DFT results

Mg14AgIn (P4/mmm), neutral Mg vacancy (site 4 of 5), 32-atom cell
functional: HSE
density of electronic states g(E) within roughly 0.4 eV on either side of the Fermi level: 0.400 states/eV per atom